Computed values

[r2SCAN+rVV10] a-SiBCN (8 at.% H, Si28B24N54C8H10 supercell), reaction B-C + NH3 → B-NH2 + H-C of one molecule with one B-C bond, at one 1.72 Å bond picked for a low transition state, with the attacked B bonded to 1 N and 2 C, and the leaving C to 4 B at angles of 87°, 109° and 119° to the bond, in the product (remark: the glass is a bond-switching model): Bader charge on B at the site of attack = 2.15 e, leaving C Bader charge = -2.00 e, AIM charge on the nitrogen atom from the reactant molecule = -1.60 e, net atomic charge of the transferred H from Bader analysis = 0.03 e
[r2SCAN+rVV10] Si28B6P4O75 model of BPSG with three B and two P for every 14 Si, reaction B-O + H2O → B-OH + H-O of one molecule with one B-O bond, at one 1.37 Å bond picked for a low transition state, with the attacked B bonded to 3 O, and the leaving O to 1 B and 1 Si at an angle of 123° to the bond, with the molecule beside it, before it reacts (remark: the glass is a bond-switching model): Bader charge on B at the site of attack = 2.46 e, leaving O Bader charge = -1.62 e, AIM charge on the oxygen atom from the reactant molecule = -1.40 e, net atomic charge of the transferred H from Bader analysis = 0.67 e
[r2SCAN+rVV10] amorphous sp²-BN, reaction B-N + HF → B-F + H-N of one molecule with one B-N bond, at one 1.51 Å bond picked for a low product, with the attacked B bonded to 3 N, and the leaving N to 3 B at angles of 105° and 135° to the bond, in the product (remark: the glass is a bond-switching model; the molecule splits at another bond first): Bader charge on B at the site of attack = 2.34 e, leaving N Bader charge = -1.91 e, AIM charge on the fluorine atom from the reactant molecule = -0.86 e, net atomic charge of the transferred H from Bader analysis = 0.42 e
[r2SCAN+rVV10] borosilicate glass with an atomic ratio B:Si = 4:15 (modeled as Si30B8O72), reaction B-O + NH3 → B-NH2 + H-O of one molecule with one B-O bond, in the pre-reaction complex at a representative 1.36 Å B–O bond, attacked B coordinated by 3 O, leaving O by 1 B and 1 Si at 125° to the bond (remark: the glass is a bond-switching model): Bader charge on B at the site of attack = 2.42 e, leaving O Bader charge = -1.62 e, AIM charge on the nitrogen atom from the reactant molecule = -1.36 e, net atomic charge of the transferred H from Bader analysis = 0.46 e